## vanadium nickel silicide (V2NiSi6) (space group #71)
r²SCAN results
density of states within about 0.2 eV of the Fermi level: 0.462 states/eV per atom

## tantalum molybdenum chromium nitride (TaMo2CrN4) (space group #156), 6 GPa
GGA-PBE results
remark: doubtful
density of states within about 0.2 eV of the Fermi level: 0.387 states/eV per atom

## Ge3SiO8 (space group #65), (100) in-plane biaxial strain of +1.5%
r²SCAN results
mean electron mass: 0.29 electron masses

## BiSbS3 (space group C2)
GGA-PBEsol results
density: 5.836 g/cm³
mean distance to the nearest neighbour: 2.559 Å
lattice constant a: 9.877 Å
lattice constant b: 7.455 Å
lattice constant c: 6.900 Å
β of the conventional cell: 107.0 °

## WC-type niobium mononitride, (10-10) in-plane biaxial strain of +2.4%
WC results
density of states within about 0.2 eV of the Fermi level: 0.091 states/eV per atom

## barium lead zirconium oxide (BaPbZr2O6) (space group #8), -2.25% biaxial (100) strain at constant perpendicular cell length
mBJ results
hole mass (harmonic mean over directions): 1.619 m_e

## indium gallium oxide (InGaO3) (space group #8), uniaxial [001] strain of +1%
PBE0@PBE results
calculated smallest direct gap: 3.571 eV
observed: unstrained InGaO3 (β-Ga2O3 type, C2/m): band gap = 3.3 eV (approximate)

## Ru-Cu-Al compound RuCuAl4 (space group #123)
PET-OMAD-S (machine-learned potential) results
bulk modulus: 110 GPa

## BAlN2 (space group #115)
GGA-PBE results
remark: without LO-TO splitting
top optical phonon: 925 cm⁻¹

## Mo4SSe6Te (space group Pm)
LDA results
calculated band gap: 0.54 eV

## orthorhombic perovskite BTO
GW (G0W0@PBE) results
calculated smallest direct gap: 4.044 eV
observed: BaTiO3 (tetragonal, P4mm): smallest direct gap = 3.13 eV (single crystal, 298 K, from k^2 extrapolation, optical absorption edge)

## CrTaO4 (space group Cmmm), on the lattice of CrVO4
RPBE results
net moment: 0.50 μB per atom

## Mg6O4SeS (space group #164)
RPBE results
density of states within about 0.4 eV of the Fermi level: 0.043 states/eV per atom

## indium gallium aluminum nitride (InGaAlN3) (space group #156), +2.4% strain along the [0001] axis, no transverse cell relaxation
GGA-PBEsol results
mean distance to the nearest neighbour: 1.972 Å
shortest distance from Ga to its first shell of neighbours: 1.981 Å
longest distance from Ga to its first shell of neighbours: 1.996 Å

## WMoO6 (space group P4/mmm)
GGA-PBE results
remark: doubtful: the gap is so narrow that the bands may be inverted
hole mass (harmonic mean over directions): 1.750 m_e

## titanium vanadium telluride (TiVTe4), two-dimensional (2D) nanosheet
GGA-PBEsol results
net moment: 0.19 μB per atom